Relaxed structures from a DFT study of interstitial H near the interface of HfO2 on Ga-terminated GaAs(001)

They can include metastable forms and reference structures, such as a clean host or a free molecule. Learned potentials proposed many of the starting structures, and made any amorphous part.

A periodic cell (As40Ga48H3Hf38O87, charge +1), relaxed in r2SCAN:
216
Lattice="11.3358 0 0 0 11.3358 0 0.2078 -0.655 27.7449" pbc="T T T"
Ga 3.338 10.72 0.086
Ga 8.335 0.362 0.228
Ga 5.562 8.281 0.221
Ga 5.988 2.743 0.401
Ga 11.042 3.042 0.36
Ga 2.549 5.574 0.438
Ga 0.396 8.169 0.554
Ga 8.685 5.591 0.759
As 4.538 1.074 1.436
As 7.22 9.767 1.535
As 4.22 6.901 1.749
As 1.67 9.83 1.748
As 9.936 1.387 1.761
As 1.307 4.139 1.879
As 7.161 4.173 1.96
As 10.116 7.06 1.997
H 3.385 1.796 2.135
Ga 5.848 11.105 3.125
Ga 0.116 11.26 3.069
Ga 5.705 5.646 3.222
Ga 2.906 8.353 3.241
Ga 8.601 8.535 3.185
Ga 8.588 2.727 3.306
Ga 0.067 5.605 3.413
Ga 2.632 3 3.525
As 7.149 1.27 4.612
As 7.17 7.056 4.593
As 4.345 9.807 4.59
As 10.052 9.898 4.596
As 1.439 1.265 4.659
As 9.967 4.15 4.728
As 4.358 4.207 4.684
As 1.537 7 4.738
Ga 5.755 8.428 6.046
Ga 2.936 -0.13 6.054
Ga 8.606 -0.079 6.05
Ga 0.05 2.725 6.113
Ga 5.767 2.705 6.057
Ga 8.533 5.607 6.068
Ga 0.076 8.446 6.064
Ga 2.936 5.603 6.152
As 4.339 1.311 7.445
As 9.981 7.014 7.446
As 7.175 9.836 7.441
As 9.99 1.313 7.518
As 1.507 4.133 7.471
As 7.15 4.159 7.493
As 4.369 7.022 7.515
As 1.498 9.829 7.503
Ga 11.399 5.565 8.835
Ga 0.075 -0.098 8.944
Ga 5.764 -0.091 8.87
Ga 2.954 2.74 8.868
Ga 8.585 2.743 8.932
Ga 5.753 5.586 8.943
Ga 2.917 8.409 8.938
Ga 8.559 8.414 8.864
As 1.565 1.339 10.277
As 7.159 1.301 10.318
As 4.328 4.146 10.32
As 10.016 4.191 10.307
As 1.486 6.911 10.268
As 7.172 7.035 10.325
As 4.369 9.848 10.308
As 9.922 9.817 10.3
Ga 11.337 8.316 11.594
Ga 2.969 -0.057 11.725
Ga 5.76 2.732 11.723
Ga 0.196 2.797 11.654
Ga 8.596 5.623 11.72
Ga 8.475 -0.169 11.807
Ga 2.883 5.521 11.764
Ga 5.765 8.459 11.774
As 10.089 1.344 12.912
As 1.501 9.701 12.861
As 7.167 4.224 13.122
As 4.326 7.003 13.074
As 4.378 1.365 13.2
As 9.953 7.014 13.178
As 1.512 4.104 13.269
As 7.053 9.797 13.371
Ga 11.176 10.883 14.077
Ga 8.591 2.636 14.246
Ga 2.764 8.3 14.404
Ga 5.568 5.484 14.491
Ga 0.259 5.823 14.493
Ga 5.99 0.305 14.734
Ga 3.254 2.975 14.664
Ga 8.698 8.498 14.713
O 7.559 1.284 14.912
O 9.823 9.949 14.951
O 1.617 6.979 15.062
O 4.282 4.383 15.317
H 3.307 9.282 15.475
O 0.603 -0.163 15.738
O 9.053 2.966 16.033
O 3.135 1.987 16.174
O 5.934 6.078 16.2
O 11.116 5.412 16.26
O 8.204 7.798 16.383
O 5.847 0.773 16.545
O 10.864 8.079 16.495
O 5.456 9.086 16.817
Hf 1.692 0.879 17.043
Hf 7.851 1.448 17.012
Hf 10.496 10.161 16.955
O 0.775 2.727 17.142
Hf 1.363 6.964 17.126
O 3.432 7.23 17.14
O 8.78 -0.209 17.199
O 3.373 -0.245 17.3
Hf 10.416 3.797 17.279
Hf 4.224 5.238 17.268
Hf 6.402 7.575 17.493
O 2.193 5.109 17.617
O 1.634 8.959 17.751
Hf 3.727 9.213 17.847
Hf 9.701 7.321 17.918
Hf 4.584 1.408 18.017
O 11.391 0.255 18.189
O 4.079 3.47 18.284
O 9.251 5.296 18.293
O 6.595 2.042 18.601
O 9.205 2.31 18.55
O 5.326 6.091 18.717
O 10.291 9.144 18.753
Hf 1.971 3.534 18.854
O 0.188 6.908 18.874
O 7.893 7.82 18.922
O 2.472 1.523 18.983
O 11.269 3.86 19.189
O 5.013 8.506 19.346
O 4.927 0.14 19.489
Hf 0.873 8.954 19.659
Hf 10.595 1.115 19.84
O 2.545 7.316 20.032
O 2.733 10.05 20.002
Hf 9.629 4.701 20.18
Hf 7.66 2.117 20.298
O 8.822 0.44 20.42
Hf 4.516 6.76 20.543
O 2.279 4.575 20.574
O 0.22 10.723 20.649
O 7.719 4.114 20.827
Hf 4.88 10.003 20.816
Hf 7.928 8.055 20.865
O 0.809 1.861 21.044
Hf 2.342 0.437 21.086
O 9.732 2.739 21.073
O 9.273 6.54 21.084
O 5.034 4.756 21.282
O 6.77 9.69 21.341
O 6.443 6.809 21.352
O 11.157 5.075 21.535
Hf 1.454 6.378 21.476
O 0.46 8.166 21.514
O 9.258 9.403 21.623
O 3.526 2.161 21.699
O 6.757 1.172 21.835
O 4.372 8.34 21.966
O 4.119 -0.124 22.224
Hf 3.405 4.05 22.214
Hf 8.091 -0.369 22.279
Hf 11.271 3.107 22.438
Hf 6.683 4.957 22.405
O 3.231 6.204 22.421
Hf 11.08 9.857 22.608
O 1.612 10.772 22.724
O 9.927 0.214 23.132
Hf 10.048 6.305 23.068
O 1.647 3.878 23.215
O 7.994 6.239 23.321
Hf 4.726 1.446 23.383
O 9.926 4.235 23.542
O 0.694 6.411 23.518
O 6.374 3.076 23.561
O 10.112 8.305 23.714
Hf 4.18 7.624 23.844
O 0.366 1.969 24.028
O 5.568 5.648 24.035
O 7.75 10.261 24.116
O 3.917 3.41 24.19
O 3.011 1.108 24.523
O 6.093 7.995 24.505
O 2.307 8.289 24.494
O 4.383 9.743 24.459
Hf 2.451 10.379 24.625
O 11.498 10.213 24.748
O 5.944 0.7 24.816
Hf 10.575 0.7 25.123
Hf 1.937 2.92 25.074
O 3.353 6.126 25.238
O 9.161 2.156 25.292
Hf 7.157 2.359 25.288
O 9.63 6.287 25.288
Hf 7.416 6.522 25.268
Hf 6.227 9.826 25.275
Hf 1.407 6.582 25.395
O 7.781 4.397 25.514
Hf 9.876 4.252 25.558
O 0.631 4.575 25.585
Hf 9.897 8.794 25.606
Hf 4.761 4.692 25.663
O 7.981 8.353 26.132
O 0.523 1.796 26.464
O 11.425 7.92 26.538
O 9.605 10.67 26.48
O 5.755 3.065 26.617
O 2.421 10.567 26.565
O 3.116 3.873 26.671
O 5.874 6.222 26.681
O 5.1 9.188 27.13
O 7.353 0.94 27.216
H 8.216 5.923 27.502
O 1.784 6.322 27.517
O 10.028 3.735 27.582

A periodic cell (As40Ga48H3Hf38O87, charge +1), relaxed in r2SCAN:
216
Lattice="11.3358 0 0 0 11.3358 0 0.2078 -0.655 27.7449" pbc="T T T"
Ga 3.49 10.895 0.081
Ga 8.29 0.348 0.224
Ga 5.571 8.313 0.211
Ga 5.918 2.692 0.417
Ga 11.085 3.096 0.356
Ga 2.529 5.548 0.43
Ga 0.334 8.11 0.523
Ga 8.678 5.599 0.753
As 7.191 9.791 1.547
As 4.348 1.289 1.64
As 1.928 9.615 1.557
As 9.881 1.447 1.735
As 4.24 6.881 1.728
As 1.352 4.094 1.892
As 7.143 4.175 1.922
As 10.109 7.05 2.026
H 1.175 10.821 2.128
Ga 2.918 2.683 3.131
Ga 5.798 11.195 3.076
Ga 5.695 5.602 3.228
Ga 8.555 8.529 3.174
Ga 8.542 2.776 3.313
Ga 2.996 8.298 3.302
Ga 11.122 0.213 3.405
Ga 0.107 5.566 3.398
As 1.521 1.339 4.639
As 7.141 1.278 4.615
As 4.3 4.132 4.6
As 7.152 7.042 4.588
As 4.375 9.834 4.593
As 9.972 4.158 4.724
As 1.537 6.989 4.736
As 9.979 9.848 4.66
Ga 2.921 -0.143 6.048
Ga 5.744 2.732 6.022
Ga 5.755 8.425 6.047
Ga 8.559 -0.063 6.094
Ga 0.083 2.749 6.099
Ga 2.949 5.55 6.099
Ga 8.531 5.608 6.064
Ga 0.099 8.429 6.093
As 4.335 1.315 7.425
As 10.008 1.325 7.499
As 1.516 4.144 7.477
As 7.144 4.157 7.48
As 4.36 6.996 7.484
As 9.976 7.011 7.45
As 1.501 9.83 7.513
As 7.154 9.83 7.465
Ga 11.4 5.566 8.838
Ga 0.07 -0.09 8.944
Ga 5.743 -0.08 8.873
Ga 2.959 2.735 8.861
Ga 8.588 2.746 8.916
Ga 5.754 5.587 8.929
Ga 2.926 8.39 8.925
Ga 8.56 8.416 8.872
As 1.567 1.341 10.274
As 7.161 1.305 10.308
As 4.33 4.148 10.312
As 10.014 4.19 10.303
As 1.487 6.912 10.268
As 7.17 7.033 10.322
As 4.362 9.842 10.304
As 9.924 9.821 10.301
Ga 11.34 8.32 11.594
Ga 2.966 -0.059 11.722
Ga 5.764 2.737 11.716
Ga 0.198 2.8 11.651
Ga 8.596 5.624 11.718
Ga 8.472 -0.165 11.804
Ga 2.887 5.519 11.76
Ga 5.766 8.461 11.77
As 10.089 1.347 12.907
As 1.5 9.705 12.864
As 7.168 4.227 13.121
As 4.326 7.004 13.069
As 4.381 1.368 13.191
As 9.954 7.016 13.176
As 1.514 4.107 13.266
As 7.054 9.798 13.368
Ga 11.173 10.887 14.076
Ga 8.594 2.64 14.244
Ga 2.769 8.303 14.403
Ga 5.571 5.491 14.489
Ga 0.264 5.827 14.492
Ga 5.994 0.311 14.726
Ga 3.259 2.979 14.659
Ga 8.699 8.5 14.714
O 7.568 1.283 14.908
O 9.824 9.952 14.951
O 1.62 6.985 15.063
O 4.286 4.388 15.315
H 3.318 9.286 15.468
O 0.6 -0.155 15.736
O 9.055 2.971 16.032
O 3.137 1.992 16.17
O 5.936 6.087 16.198
O 11.12 5.415 16.257
O 8.208 7.804 16.387
O 5.85 0.784 16.536
O 10.867 8.084 16.499
O 5.461 9.094 16.82
Hf 1.695 0.884 17.04
Hf 7.854 1.453 17.01
Hf 10.499 10.167 16.955
O 0.777 2.732 17.14
Hf 1.368 6.972 17.128
O 3.437 7.239 17.143
O 8.783 -0.204 17.201
O 3.375 -0.24 17.29
Hf 10.419 3.804 17.277
Hf 4.228 5.245 17.266
Hf 6.405 7.581 17.497
O 2.197 5.115 17.612
O 1.639 8.969 17.749
Hf 9.704 7.33 17.923
Hf 3.733 9.224 17.853
Hf 4.588 1.411 18.01
O 11.396 0.258 18.191
O 4.082 3.475 18.279
O 9.254 5.303 18.291
O 9.208 2.313 18.549
O 6.598 2.048 18.598
O 5.33 6.094 18.716
Hf 1.975 3.537 18.848
O 10.297 9.153 18.756
O 0.193 6.915 18.877
O 7.897 7.832 18.926
O 2.48 1.527 18.979
O 11.271 3.866 19.185
O 5.024 8.508 19.348
O 4.949 0.12 19.46
Hf 0.879 8.965 19.657
Hf 10.598 1.121 19.839
O 2.55 7.328 20.024
O 2.741 10.06 19.999
Hf 9.631 4.707 20.178
Hf 7.664 2.122 20.296
O 8.827 0.444 20.423
Hf 4.52 6.767 20.541
O 2.282 4.587 20.563
O 0.232 10.733 20.653
O 7.721 4.12 20.826
Hf 4.892 10.01 20.813
Hf 7.932 8.063 20.871
O 0.812 1.869 21.041
Hf 2.342 0.44 21.09
O 9.733 2.744 21.068
O 9.279 6.549 21.081
O 5.038 4.763 21.284
O 6.446 6.815 21.349
O 6.775 9.695 21.368
O 11.158 5.079 21.532
Hf 1.454 6.387 21.463
O 0.467 8.177 21.511
O 9.266 9.412 21.628
O 3.531 2.172 21.686
O 6.761 1.179 21.834
O 4.373 8.348 21.963
O 4.13 -0.108 22.207
Hf 3.402 4.06 22.204
Hf 8.105 -0.359 22.288
Hf 11.267 3.11 22.437
Hf 6.685 4.963 22.406
O 3.229 6.214 22.415
Hf 11.093 9.868 22.612
O 1.627 10.773 22.731
O 9.946 0.229 23.126
Hf 10.051 6.31 23.066
O 1.646 3.88 23.204
O 7.995 6.253 23.313
Hf 4.736 1.463 23.365
O 9.916 4.239 23.533
O 0.7 6.416 23.508
O 6.377 3.082 23.568
O 10.13 8.312 23.715
Hf 4.18 7.639 23.841
O 0.359 1.98 24.031
O 5.575 5.659 24.037
O 7.806 10.272 24.14
O 3.921 3.427 24.177
O 3.017 1.123 24.501
O 6.099 8.013 24.491
O 2.307 8.304 24.512
O 4.382 9.753 24.451
Hf 2.456 10.396 24.648
O 5.95 0.697 24.794
O 11.505 10.232 24.764
Hf 10.572 0.713 25.132
Hf 1.942 2.926 25.062
O 3.353 6.131 25.231
O 9.152 2.163 25.305
Hf 7.146 2.363 25.306
O 9.625 6.286 25.278
Hf 7.412 6.531 25.26
Hf 6.238 9.847 25.259
Hf 1.408 6.584 25.382
O 7.769 4.405 25.521
Hf 9.872 4.257 25.551
O 0.624 4.574 25.568
Hf 9.882 8.817 25.598
Hf 4.764 4.697 25.661
O 7.981 8.355 26.132
O 0.522 1.8 26.464
O 11.407 7.923 26.525
O 9.606 10.684 26.5
O 5.739 3.06 26.626
O 2.499 10.639 26.583
O 3.113 3.873 26.65
O 5.866 6.252 26.673
O 5.191 9.281 27.127
O 7.31 0.923 27.211
H 8.224 5.95 27.503
O 1.75 6.286 27.503
O 10.037 3.757 27.578

A periodic cell (As40Ga48H3Hf38O87, net moment 1 μB), relaxed in r2SCAN:
216
Lattice="11.3358 0 0 0 11.3358 0 0.2078 -0.655 27.7449" pbc="T T T"
Ga 8.301 0.416 0.242
Ga 3.421 10.861 0.209
Ga 5.555 8.327 0.254
Ga 5.91 2.691 0.443
Ga 11.084 3.102 0.371
Ga 2.535 5.524 0.467
Ga 0.45 8.164 0.601
Ga 8.706 5.611 0.78
H 10.225 9.909 1.415
As 7.211 9.785 1.557
As 4.35 1.295 1.678
As 9.882 1.497 1.728
As 1.816 9.769 1.748
As 4.244 6.87 1.751
As 1.381 4.046 1.918
As 7.169 4.167 1.935
As 10.16 7.028 2.034
Ga 11.038 10.815 2.495
Ga 5.807 11.17 3.076
Ga 2.866 2.568 3.239
Ga 5.692 5.57 3.235
Ga 8.584 8.491 3.201
Ga 8.589 2.773 3.327
Ga 2.989 8.329 3.276
Ga 0.119 5.526 3.4
As 1.358 1.117 4.469
As 7.167 1.267 4.603
As 4.299 4.096 4.599
As 7.156 7.002 4.591
As 4.39 9.822 4.61
As 10.046 9.872 4.577
As 1.565 6.969 4.722
As 10.017 4.124 4.76
Ga 2.882 -0.073 5.964
Ga 8.639 -0.078 6.028
Ga 0.195 2.627 6.006
Ga 5.764 2.713 6.016
Ga 0.104 8.44 6.029
Ga 5.781 8.417 6.044
Ga 2.97 5.53 6.093
Ga 8.56 5.589 6.064
As 4.346 1.293 7.405
As 1.524 4.106 7.443
As 10.006 7.013 7.43
As 7.206 9.834 7.431
As 10.045 1.321 7.474
As 7.166 4.142 7.478
As 4.377 6.989 7.479
As 1.526 9.829 7.47
Ga 5.772 -0.09 8.845
Ga 2.982 2.725 8.843
Ga 0.09 5.548 8.809
Ga 0.093 -0.11 8.915
Ga 8.621 2.729 8.901
Ga 5.774 5.579 8.924
Ga 2.933 8.396 8.902
Ga 8.586 8.411 8.857
As 1.583 1.333 10.259
As 7.179 1.301 10.296
As 4.345 4.141 10.302
As 10.036 4.187 10.294
As 1.503 6.907 10.251
As 7.194 7.028 10.314
As 4.38 9.84 10.285
As 9.945 9.817 10.293
Ga 0.221 2.797 11.65
Ga 11.359 8.314 11.596
Ga 2.98 -0.065 11.715
Ga 5.784 2.74 11.715
Ga 8.62 5.618 11.724
Ga 8.491 -0.166 11.796
Ga 2.901 5.518 11.754
Ga 5.78 8.457 11.758
As 10.105 1.347 12.903
As 1.515 9.699 12.87
As 7.186 4.227 13.131
As 4.343 6.999 13.058
As 4.389 1.378 13.182
As 9.972 7.019 13.186
As 1.526 4.121 13.27
As 7.066 9.799 13.354
Ga 11.173 10.878 14.081
Ga 8.616 2.636 14.261
Ga 2.8 8.303 14.411
Ga 5.592 5.509 14.507
Ga 0.283 5.848 14.533
Ga 6.016 0.33 14.705
Ga 3.278 3.004 14.665
Ga 8.7 8.502 14.733
O 7.608 1.261 14.913
O 9.816 9.958 14.961
O 1.66 6.985 15.096
O 4.308 4.405 15.323
H 3.384 9.283 15.449
O 0.578 -0.133 15.74
O 9.05 2.98 16.052
O 3.135 2.033 16.177
O 5.947 6.115 16.212
O 11.102 5.445 16.281
O 8.22 7.818 16.407
O 5.836 0.847 16.494
O 10.907 8.12 16.512
O 5.493 9.139 16.866
Hf 1.666 0.925 17.032
Hf 7.843 1.461 17.032
Hf 10.49 10.187 16.973
O 0.781 2.775 17.13
O 3.335 -0.212 17.186
O 8.764 -0.196 17.214
Hf 1.425 7.023 17.168
O 3.491 7.28 17.205
Hf 10.415 3.825 17.298
Hf 4.242 5.262 17.286
Hf 6.392 7.596 17.545
O 2.211 5.144 17.638
O 1.69 9.001 17.797
Hf 9.729 7.337 17.92
Hf 3.788 9.337 17.925
Hf 4.564 1.389 17.977
O 11.379 0.297 18.193
O 4.087 3.476 18.281
O 9.267 5.318 18.319
O 6.562 1.977 18.646
O 9.179 2.334 18.565
O 5.355 6.058 18.743
O 10.308 9.167 18.764
Hf 1.995 3.553 18.869
O 0.213 6.939 18.881
O 7.919 7.822 18.937
O 2.491 1.528 18.964
O 4.929 -0.152 19.21
O 11.274 3.855 19.201
O 5.053 8.451 19.38
Hf 0.89 8.968 19.69
Hf 10.601 1.139 19.863
O 2.732 10.069 20.039
O 2.547 7.342 20.07
Hf 9.634 4.715 20.207
Hf 7.667 2.131 20.317
O 8.837 0.456 20.442
O 2.306 4.609 20.573
Hf 4.526 6.75 20.566
O 0.23 10.748 20.676
O 7.727 4.128 20.848
Hf 4.896 9.988 20.825
Hf 7.933 8.054 20.886
Hf 2.311 0.431 21.149
O 0.814 1.887 21.054
O 9.739 2.752 21.089
O 9.282 6.548 21.109
O 5.059 4.754 21.319
O 6.786 9.701 21.337
O 6.45 6.812 21.373
O 11.172 5.095 21.542
Hf 1.463 6.394 21.51
O 0.455 8.179 21.539
O 3.504 2.184 21.692
O 9.263 9.399 21.661
O 6.74 1.169 21.819
O 4.385 8.353 21.977
O 4.154 -0.071 22.153
Hf 3.416 4.064 22.233
Hf 8.095 -0.365 22.3
O 3.246 6.219 22.442
Hf 11.274 3.133 22.459
Hf 6.701 4.965 22.456
Hf 11.085 9.866 22.657
O 1.635 10.751 22.761
Hf 10.056 6.335 23.103
O 9.926 0.202 23.168
O 1.653 3.897 23.216
O 7.995 6.294 23.345
Hf 4.734 1.476 23.385
O 9.91 4.26 23.535
O 0.704 6.432 23.538
O 6.385 3.071 23.573
O 10.136 8.338 23.776
Hf 4.171 7.652 23.874
O 0.352 1.984 24.029
O 5.581 5.66 24.061
O 7.69 10.296 24.116
O 3.932 3.423 24.192
O 4.369 9.786 24.437
O 3.002 1.121 24.494
O 6.062 8.022 24.576
O 2.313 8.31 24.556
Hf 2.436 10.399 24.718
O 5.905 0.729 24.832
O 0.191 10.249 24.803
Hf 1.942 2.93 25.083
Hf 10.572 0.727 25.166
O 3.359 6.142 25.247
O 9.149 2.172 25.317
Hf 7.139 2.37 25.344
O 9.648 6.289 25.3
Hf 7.417 6.554 25.304
Hf 6.182 9.883 25.309
Hf 1.408 6.574 25.437
O 7.769 4.414 25.521
Hf 9.868 4.262 25.568
O 0.626 4.568 25.566
Hf 4.767 4.717 25.699
Hf 9.927 8.814 25.68
O 8.015 8.359 26.147
O 0.533 1.812 26.464
O 9.581 10.704 26.483
O 11.46 7.921 26.575
O 2.523 10.655 26.631
O 5.742 3.089 26.657
O 3.111 3.87 26.655
O 5.871 6.252 26.703
O 7.272 0.929 27.18
O 5.131 9.271 27.168
H 8.238 5.945 27.515
O 1.758 6.246 27.517
O 10.052 3.776 27.573

A periodic cell (As40Ga48H3Hf38O87, charge +1), relaxed in HSE06:
216
Lattice="11.3358 0 0 0 11.3358 0 0.2078 -0.655 27.7449" pbc="T T T"
Ga 8.316 0.397 0.232
Ga 5.494 8.285 0.226
Ga 3.315 10.778 0.154
Ga 5.934 2.763 0.384
Ga 11.047 3.069 0.35
Ga 2.505 5.552 0.432
Ga 0.406 8.166 0.56
Ga 8.678 5.578 0.766
As 4.101 1.507 1.405
As 7.241 9.726 1.506
As 9.963 1.369 1.744
As 4.22 6.851 1.749
As 1.685 9.809 1.78
As 1.299 4.115 1.89
As 7.166 4.139 1.96
As 10.136 7.032 2
H 5.106 0.884 2.379
Ga 0.136 11.245 3.093
Ga 2.843 2.751 3.18
Ga 5.709 5.592 3.24
Ga 2.918 8.294 3.236
Ga 8.627 8.487 3.193
Ga 8.619 2.7 3.283
Ga 0.084 5.565 3.417
Ga 6.109 10.811 3.373
As 1.509 1.278 4.592
As 7.204 1.255 4.65
As 4.321 4.118 4.609
As 7.182 7.017 4.593
As 4.339 9.734 4.633
As 10.068 9.869 4.598
As 9.981 4.115 4.73
As 1.549 6.962 4.745
Ga 2.929 -0.125 6.04
Ga 5.747 2.7 6.035
Ga 8.66 -0.113 6.087
Ga 0.113 2.689 6.065
Ga 2.961 5.525 6.107
Ga 8.55 5.572 6.068
Ga 0.095 8.416 6.064
Ga 5.779 8.359 6.082
As 4.354 1.284 7.438
As 9.996 6.987 7.444
As 7.194 9.807 7.447
As 10.046 1.305 7.511
As 1.523 4.103 7.462
As 7.159 4.126 7.482
As 4.369 6.957 7.507
As 1.518 9.808 7.494
Ga 0.083 5.539 8.825
Ga 0.102 -0.121 8.944
Ga 5.779 -0.114 8.867
Ga 2.971 2.716 8.861
Ga 8.609 2.719 8.915
Ga 5.771 5.553 8.941
Ga 2.936 8.379 8.922
Ga 8.581 8.387 8.868
As 1.587 1.318 10.278
As 7.181 1.281 10.306
As 4.342 4.121 10.318
As 10.03 4.172 10.299
As 1.502 6.892 10.261
As 7.184 7.013 10.323
As 4.383 9.822 10.301
As 9.943 9.8 10.297
Ga 0.212 2.781 11.648
Ga 11.357 8.3 11.59
Ga 2.99 -0.077 11.723
Ga 5.781 2.711 11.714
Ga 8.612 5.604 11.714
Ga 8.491 -0.186 11.8
Ga 2.9 5.505 11.756
Ga 5.785 8.445 11.772
As 10.101 1.33 12.905
As 1.516 9.69 12.863
As 7.181 4.206 13.115
As 4.343 6.985 13.07
As 4.397 1.35 13.195
As 9.969 7 13.17
As 1.527 4.092 13.26
As 7.072 9.789 13.367
Ga 11.191 10.877 14.083
Ga 8.608 2.625 14.249
Ga 2.776 8.279 14.401
Ga 5.578 5.458 14.488
Ga 0.275 5.812 14.492
Ga 6.01 0.303 14.732
Ga 3.266 2.963 14.658
Ga 8.723 8.488 14.708
O 7.574 1.281 14.916
O 9.839 9.942 14.952
O 1.619 6.976 15.062
O 4.283 4.374 15.314
H 3.316 9.281 15.469
O 0.599 -0.146 15.746
O 9.063 2.967 16.033
O 3.128 1.985 16.169
O 5.946 6.05 16.196
O 11.126 5.408 16.255
O 8.219 7.777 16.368
O 5.856 0.779 16.539
O 10.874 8.086 16.5
O 5.476 9.056 16.788
Hf 7.855 1.454 17.012
Hf 10.501 10.171 16.956
Hf 1.696 0.886 17.057
Hf 1.364 6.968 17.128
O 3.432 7.224 17.115
O 8.793 -0.196 17.201
O 0.778 2.733 17.168
O 3.377 -0.24 17.301
Hf 10.419 3.806 17.285
Hf 4.223 5.236 17.263
Hf 6.423 7.551 17.47
O 2.197 5.119 17.629
O 1.652 8.956 17.761
Hf 3.746 9.204 17.794
Hf 9.712 7.331 17.918
Hf 4.588 1.412 18.013
O 11.399 0.252 18.201
O 4.073 3.476 18.281
O 9.254 5.305 18.288
O 6.6 2.055 18.592
O 9.206 2.322 18.551
O 5.316 6.112 18.706
O 10.299 9.152 18.749
Hf 1.969 3.543 18.863
O 0.189 6.921 18.872
O 7.896 7.82 18.906
O 2.476 1.537 18.984
O 11.262 3.882 19.192
O 4.972 8.525 19.335
O 4.944 0.146 19.472
Hf 0.882 8.972 19.663
Hf 10.585 1.129 19.837
O 2.527 7.339 20.047
O 2.715 10.082 20.037
Hf 9.616 4.718 20.18
Hf 7.653 2.133 20.298
O 8.817 0.461 20.424
Hf 4.501 6.785 20.539
O 2.266 4.594 20.585
O 0.212 10.742 20.667
O 7.707 4.128 20.829
Hf 7.916 8.074 20.849
Hf 4.851 10.023 20.8
O 0.787 1.881 21.043
Hf 2.308 0.448 21.121
O 9.721 2.759 21.069
O 9.249 6.548 21.089
O 5.017 4.788 21.287
O 6.436 6.825 21.332
O 6.759 9.709 21.29
O 11.136 5.102 21.537
Hf 1.435 6.397 21.481
O 0.442 8.185 21.512
O 9.239 9.407 21.629
O 3.499 2.185 21.723
O 6.757 1.192 21.831
O 4.382 8.351 21.969
O 4.104 -0.099 22.213
Hf 3.393 4.079 22.224
Hf 8.062 -0.363 22.264
Hf 11.258 3.143 22.43
Hf 6.671 4.995 22.397
O 3.212 6.229 22.423
Hf 11.06 9.867 22.615
O 1.591 10.779 22.752
Hf 10.024 6.331 23.076
O 9.887 0.196 23.16
O 1.632 3.896 23.217
O 7.969 6.286 23.328
Hf 4.688 1.462 23.388
O 9.904 4.264 23.535
O 0.672 6.439 23.517
O 6.348 3.102 23.553
O 10.097 8.331 23.731
Hf 4.156 7.653 23.85
O 0.319 2.001 24.021
O 5.555 5.669 24.032
O 7.648 10.276 24.081
O 3.894 3.423 24.192
O 2.976 1.123 24.524
O 2.291 8.309 24.515
O 4.351 9.774 24.474
O 6.038 8.016 24.577
Hf 2.414 10.395 24.667
O 5.907 0.743 24.833
O 11.48 10.233 24.773
Hf 10.545 0.72 25.122
Hf 1.908 2.933 25.07
O 3.334 6.144 25.226
O 9.13 2.175 25.297
Hf 7.128 2.395 25.267
O 9.616 6.305 25.287
Hf 7.395 6.551 25.276
Hf 6.183 9.871 25.294
Hf 1.39 6.591 25.396
O 7.769 4.426 25.502
Hf 9.854 4.268 25.551
O 0.61 4.591 25.582
Hf 9.894 8.807 25.625
Hf 4.737 4.716 25.654
O 7.98 8.372 26.139
O 0.508 1.809 26.451
O 9.561 10.69 26.469
O 5.752 3.106 26.602
O 11.415 7.926 26.556
O 2.422 10.598 26.6
O 3.1 3.88 26.657
O 5.85 6.241 26.685
O 7.282 0.918 27.243
O 5.074 9.252 27.213
H 8.195 5.928 27.526
O 1.785 6.328 27.509
O 10.013 3.739 27.568
